First-principles data

[DFT-PBEsol] ordered Si0.5Ge0.5 (No. 164) (remark: doubtful: the gap is so narrow that the bands may be crossed or inverted): theoretical band gap = 0.06 eV [experimental value: Si0.5Ge0.5 (alloy, amorphous): optical gap = 1.45 eV (film, hydrogenated a-Si,Ge:H, about 50 at.% Ge, glow discharge, Tauc plot)]
[r2SCAN+D3(BJ)] BaOBr (No. 12) (remark: doubtful: two programs disagree under rVV10): theoretical band gap = 3.02 eV
[GLLB-SC] Al4SiGe3P4 (No. 8), (001)-plane biaxial strain: +1%: theoretical band gap = 1.01 eV
[DFT-PBEsol] Zn5GaSn (P4/mmm): theoretical band gap = 0.00 eV
[DFT-HSE06] post-perovskite calcium stannate, [100] axis strained uniaxially by +1%: theoretical band gap = 4.22 eV [experimental value: unstrained CaSnO3 (orthorhombic perovskite, Pnma): band gap = 4.4 eV]
[HISS] CaSiGeO5 (No. 15): theoretical band gap = 6.87 eV
[HISS] HfCuIn (No. 194): theoretical band gap = 0.00 eV
[DSH] Cs2NbOCl5 (No. 107): theoretical band gap = 5.48 eV
[DFT (LDA)] ordered Hg0.25Mg0.75Te (No. 38), [001] axis strained uniaxially by +2%: theoretical band gap = 1.12 eV
[DFT-r2SCAN] Ag2PbI4 (C2/m): theoretical band gap = 2.60 eV
[DFT-PBEsol] Nb3N (No. 167): theoretical band gap = 0.00 eV
[B3LYP] tungstenite (tungsten disulfide) (No. 194), [1-100] axis strained uniaxially by -4.5%: theoretical band gap = 2.13 eV [experimental value: unstrained WS2 (layer-type, P63/mmc): band gap = 1.35 eV]